compound	symmetry	method	remark	mixing energy relative to CoNiSi₄ and IrNiSi₄ in the R-3m structure [meV atom⁻¹]
CoIrNi2Si8	R-3m	MACE-MPA-0 (machine-learned potential)	doubtful: the cell and its end members may not have kept one structure	7.029